Simulation summary

Within r2SCAN+rVV10, SnMgNa2 in P63/mmc is found to have a mean mass of the heavier carrier of 0.52 mₑ and a contrast between the electrons' and the holes' directions of 6.7.

Within DFT-r2SCAN, Li3ReO5 in P-1 is found to have a mean mass of the heavier carrier of 5.47 mₑ and a ratio of the heavier carrier's mean mass to the lighter one's of 1.54.

Within r2SCAN+rVV10, Ga2InSe3 in Cm is found to have a mean mass of the heavier carrier of 0.36 mₑ.

Within r2SCAN+rVV10, hexagonal Na3Sb in P63/mmc is found to have a mean mass of the heavier carrier of 1.42 mₑ and a contrast between the electrons' and the holes' directions of 3.9.

InBa2SbSe5 in Cmc21 was studied in r2SCAN+rVV10, where its mean mass of the heavier carrier equals 0.68 mₑ.

anti-Ruddlesden-Popper Sr4Sb2O in I4/mmm was studied in DFT-r2SCAN, where its mean mass of the heavier carrier equals 0.50 mₑ.

Within DFT-r2SCAN, monoclinic AgO is found to have a mean mass of the heavier carrier of 1.36 mₑ.

As2Te3 in P21/c was studied in DFT-r2SCAN, where its mean mass of the heavier carrier equals 0.71 mₑ.